A Co atom (in C7H5CoO2; bonded to 7 C) of reacted CoCp(CO)2 (turned into C7H7CoNO2 (with NH2 from the slab, on Hf)) on aminated m-HfO2(001) with 3.8 bridging NH2/nm² and 3.8 bridging OH/nm² (coverage 0.95 per nm²) was studied in PBEsol ΔSCF on r2SCAN+rVV10 geometries (remark: not checked against measurements; the surface is metastable, as it has a lower form; other products may be lower; less sure for a transition metal in a compound), where its core-level Co 2p3/2 binding-energy shift (relative to Co bonded to 7 C in gaseous CoCp(CO)2) equals -2.40 eV.